Simulation summary

## beta-Si3N4, Sb atom occupying a N lattice site (Sb_N), charge -3, spin 1/2, on the N site with 3 Si at a mean 1.74 Å, about C1 symmetry, nucleus: N with 3 Si at 1.75 to 1.82 Å, 2.75 Å from the atom with the most spin
HSE06 results
remark: this charge is never the stable one
a_iso(¹⁴N): 24.9 MHz
¹⁴N anisotropic hyperfine constant b (A∥ = a + 2b): 4.14 MHz
CQ(¹⁴N): -2.43 MHz
EFG asymmetry parameter η: 0.07
local spin population from Voronoi analysis: 0.089 electrons
net s-electron spin within the atom's projector augmented-wave sphere: 0.009 electrons